Calculated properties

half-Heusler ZrRuSb was studied in PBEsol+SOC, where its phonon-limited resistivity at 300 K equals 59.0 μΩ cm. Within DFT-r2SCAN, BaPdPtSb2 (space group I4/mmm) is found to have a phonon-limited resistivity at 300 K of 36.0 μΩ cm. Within PBEsol+SOC, orthorhombic YSn₂ (space group Cmcm) is found to have a phonon-limited resistivity at 300 K of 21.0 μΩ cm. hexagonal ThRhSn (space group P6̄2m) was studied in PBEsol+SOC, where its phonon-limited resistivity at 300 K equals 46.0 μΩ cm.